Calculated properties

* AlN(0001) slab in which three of every four top aluminum atoms carry NH₂ and the fourth carries NH₃, reaction N-H* + butanal → N-(butanal·H)*, 1.00 nm² periodic slab model: r²SCAN+rVV10 (remark: the polar slab has an unscreened field) length of the new H-O bond in the product 1.03 Å, length of the new C-N bond in the product 1.52 Å
* SiC (F-43m), recoiling C atom, bonded to 4 Si, 184-atom cell at 0 K, kicked along [1 0.08 0.09], 55° from pointing at a bonded neighbour, on a line that passes 0.5 Å from the C atom 4.3 Å ahead, one trajectory after a recoil of 22.6 eV: r²SCAN molecular dynamics distance of the struck atom from its site (at 24.09 fs) 2.75 Å, distance of the struck atom from its site (at 35.84 fs) 3.17 Å, distance of the struck atom from its site (at 53.47 fs) 3.47 Å, distance of the struck atom from its site (at 81.38 fs) 4.44 Å, distance of the struck atom from its site (at 120.21 fs) 4.29 Å, distance of the struck atom from its site (at 181.32 fs) 4.14 Å